Calculated properties

Nb12CdSb3 in Fm-3, #202 by r2SCAN -> V/N 18.5 Å^3/atom